Simulation summary

| Crystal | Symmetry | System | Theory | Remark | (3-/2-) CTL above the VBM [eV] | (3-/2-) CTL below the CBM [eV] |
|---|---|---|---|---|---|---|
| cristobalite-like germanium diselenide | I-42d | Re-on-Ge substitution | hybrid DFT (HSE06) | spin-orbit coupling matters here, and is left out; less sure for a partly filled d or f shell; a charge may not be stable; the host's gap may be too narrow | 2.42 | 0.02 |